First-principles data

Task: estimate the r²SCAN with spin–orbit coupling result for PtS2Cl8 in P2_1/c.
Answer: r2SCAN gap with the coupling 2.07 eV

Q: What does r²SCAN with spin–orbit coupling give for SrZn(CN2)2 in Cmcm?
A: The r2SCAN gap with the coupling is 3.45 eV.

Q: What does r²SCAN with spin–orbit coupling give for K2Sc2SnO6 in C2/m?
A: The r2SCAN gap with the coupling is 4.29 eV.

Q: What does r²SCAN with spin–orbit coupling give for Rb3Mg2HgCl9 in P-3m1?
A: The r2SCAN gap with the coupling is 2.74 eV.

Task: estimate the r²SCAN with spin–orbit coupling result for C6H8Cl2N4S2 in P2_1/c.
Answer: r2SCAN gap with the coupling 2.79 eV

Task: estimate the r²SCAN with spin–orbit coupling result for YPSe2S2 in P-1.
Answer: r2SCAN gap with the coupling 1.84 eV

Q: What does r²SCAN with spin–orbit coupling give for ZnBeTe2 in Cm?
A: The r2SCAN gap with the coupling is 2.10 eV.

Q: What does r²SCAN with spin–orbit coupling give for K4PbU3O12 in Im-3m?
A: The r2SCAN gap with the coupling is 1.53 eV.

Task: estimate the r²SCAN with spin–orbit coupling result for Ti2ON2 in P1.
Answer: r2SCAN gap with the coupling 1.28 eV

Q: What does r²SCAN with spin–orbit coupling give for Sr3HgBr8 in R-3m?
A: The r2SCAN gap with the coupling is 2.04 eV.

Q: What does r²SCAN with spin–orbit coupling give for La4Ga2O9 in P2_1/c?
A: The r2SCAN gap with the coupling is 4.33 eV.

Task: estimate the r²SCAN with spin–orbit coupling result for Cs3Rb2NaAs2 in P3m1.
Answer: r2SCAN gap with the coupling 0.19 eV

Q: What does r²SCAN with spin–orbit coupling give for BeS in P6_3mc?
A: The r2SCAN gap with the coupling is 3.67 eV.
As measured, BeS (F-43m) has a band gap of 5.5 eV.

Q: What does r²SCAN with spin–orbit coupling give for TlAg2SbCl6 in R-3?
A: The r2SCAN gap with the coupling is 2.60 eV.

Q: What does r²SCAN with spin–orbit coupling give for CaYCuTe3 in Cmcm?
A: The r2SCAN gap with the coupling is 0.60 eV.

Q: What does r²SCAN with spin–orbit coupling give for ordered AuI0.75Cl0.25 in Cmm2?
A: The r2SCAN gap with the coupling is 1.33 eV.

Q: What does r²SCAN with spin–orbit coupling give for CsBrF2 in Pnma?
A: The r2SCAN gap with the coupling is 3.82 eV.

Q: What does r²SCAN with spin–orbit coupling give for CaMg2P2 in P-3m1?
A: The r2SCAN gap with the coupling is 1.76 eV.

Task: estimate the r²SCAN with spin–orbit coupling result for ordered Cs0.5Rb0.375Na0.125Br in R-3m.
Answer: r2SCAN gap with the coupling 4.66 eV

Task: estimate the r²SCAN with spin–orbit coupling result for C12H12N2O3 in P-1.
Answer: r2SCAN gap with the coupling 1.80 eV

Task: estimate the r²SCAN with spin–orbit coupling result for FrRh(SO4)2 in P-1.
Answer: r2SCAN gap with the coupling 2.04 eV

Task: estimate the r²SCAN with spin–orbit coupling result for Ba2LaAg5O6 in C2/m.
Answer: r2SCAN gap with the coupling 1.22 eV

Q: What does r²SCAN with spin–orbit coupling give for ordered Mg0.5Hg0.5Te in R3m?
A: The r2SCAN gap with the coupling is 0.41 eV.

Task: estimate the r²SCAN with spin–orbit coupling result for Ce2SbON in I-4m2.
Answer: r2SCAN gap with the coupling 0.06 eV